formula & space group & theory & energy of formation [eV per atom] \\
\hline
Li$_{2}$AgGa$_{3}$O$_{6}$ & No. 12 & DFT-PBEsol & -1.65 \\
Ta$_{2}$NbV$_{3}$C$_{3}$ & No. 156 & DFT-r2SCAN & -0.59 \\